DFT results

Formula	Symmetry	Case	Functional	Result
Sc3TiNiPt	P4/mmm	1 + 1 superlattice	WC	DOS within ~0.4 eV of E_F 0.980 states/eV per atom; largest on-site spin moment 0.001 μB
hexagonal LuScSe2	P-6m2	m/n superlattice, m = 2, n = 2	r2SCAN	DOS within ~0.4 eV of E_F 0.431 states/eV per atom
beta-MoB2	-	-	MVS	DOS within ~0.4 eV of E_F 0.287 states/eV per atom
Fe6AlGa	Pmmn	2 + 2 superlattice	r2SCAN	DOS within ~0.4 eV of E_F 0.749 states/eV per atom; spin polarisation in the vicinity of the Fermi level -53.17 %; largest on-site spin moment 2.514 μB
tetragonal CaNi2GeSi	P4/nmm	-	r2SCAN	DOS within ~0.4 eV of E_F 0.542 states/eV per atom
VWBC	Pmn21	1 + 1 superlattice	rev-vdW-DF2	DOS within ~0.4 eV of E_F 0.347 states/eV per atom
orthorhombic BaCoRhAsP	C222	m/n superlattice, m = 1, n = 1	AM05	DOS within ~0.4 eV of E_F 0.786 states/eV per atom
rhombohedral IrPtAl2	R-3m	m/n superlattice, m = 2, n = 2	r2SCAN	DOS within ~0.4 eV of E_F 0.435 states/eV per atom
triclinic ordered Ni2Al0.5Ga0.5SiGe2	P1	m/n superlattice, m = 1, n = 1	r2SCAN	DOS within ~0.4 eV of E_F 0.230 states/eV per atom
orthorhombic WCo	Pmma	-	r2SCAN	DOS within ~0.4 eV of E_F 0.865 states/eV per atom
trigonal TiNbC	P-3m1	m/n superlattice, m = 2, n = 2	MS-B86bl	DOS within ~0.4 eV of E_F 0.761 states/eV per atom
trigonal ordered CeAuSi0.5Ge0.5	P3m1	m/n superlattice, m = 1, n = 1	TM	DOS within ~0.4 eV of E_F 1.534 states/eV per atom; spin polarisation in the vicinity of the Fermi level 68.02 %; largest on-site spin moment 0.873 μB